First-principles data

* the reaction cyclo[C(O)CHCHCHCHCH]* → CHCHCHCHCHCO* on Rh(100): RPBE//rev-vdW-DF2 (remark: not checked against measurements) ΔE<sub>rxn</sub> (species adsorbed separately) 0.36 eV
* the reaction Co(Cp)* → Co(cyclo[CCHCHCHCH])* + H* on Co/Si-terminated CoSi2(110): RPBE//rev-vdW-DF2 (remark: this method puts whole depositions too far uphill) ΔE<sub>rxn</sub> (species adsorbed separately) 0.08 eV
* As<sub>2</sub>Se<sub>3</sub> with an amorphous structure, reaction As-Se + HF → As-F + H-Se of one molecule with one As-Se bond, for cleavage of one 2.49 Å bond selected for a low transition-state energy, where the attacked As has 3 Se neighbors and the departing Se has 2 As neighbors, with an As–Se–As angle of 90°: r²SCAN on r²SCAN+rVV10 geometries (remark: the same calculation in r2SCAN+rVV10 missed its lab check on reaction energies; a learned potential made the glass) reaction energy relative to the gas-phase molecule and the pristine glass (negative = exothermic) 0.47 eV
* C–SiH<sub>3</sub> bond scission in cyclo[C(CH<sub>3</sub>)(SiH<sub>3</sub>)CHCHCHCH]* giving (MeCp)* + SiH<sub>3</sub>* on Si-terminated ZrSi<sub>2</sub>(021) (lattice axes c < a < b): RPBE//rev-vdW-DF2 (remark: not checked against measurements) ΔE<sub>rxn</sub> (species adsorbed separately) -1.26 eV
* reaction Al(CH3)(Cp)* → Al(Cp)* + CH3* on Al-terminated NiAl(100): rev-vdW-DF2 (remark: this method puts whole depositions too far uphill; an adsorbate's ring lies on the surface, and has nearly left its metal) ΔE<sub>rxn</sub> (species adsorbed separately) -0.39 eV
* cyclo[CCHCHCHCHCH]_ad → CHCHCHCHCCH_ad on the (110) surface of W: RPBE//rev-vdW-DF2 (remark: not checked against measurements) ΔE<sub>rxn</sub> (species adsorbed separately) -1.30 eV
* amorphous Si<sub>2</sub>N<sub>2</sub>O terminated with 1.7 NH<sub>2</sub>, 3.4 OH and 3.4 NH groups per nm², etch step (*N)(*O)2SiF + HCl(g) → (*N)(*O)SiClF + *OH (HCl breaking the Si-O back bond), reacting Si (pre-reaction bonds Si–F 1.59, Si–O 1.62/1.62, Si–N 1.70 Å), 1.62 Å bond broken, 1.18 nm² slab cell: RPBE//r²SCAN+rVV10 (remark: not checked against measurements; its edge-sharing tetrahedra may be unusually reactive; one patch of a glass that a learned potential made; one site of one small amorphous model; the surface is metastable, as it has a lower form) ΔE (separated reactants → product) 0.63 eV
* bare Pt(111) surface, reaction SiH3* → SiH2* + H* (further dissociation; following SiH4 → SiH3* + H*; the grafted Si is bonded to one Pt of the surface), lateral cell area of 1.07 nm²: r²SCAN+rVV10 (remark: not checked against measurements; its electronic state is in doubt) reaction energy (ΔE<sub>rxn</sub>) -1.03 eV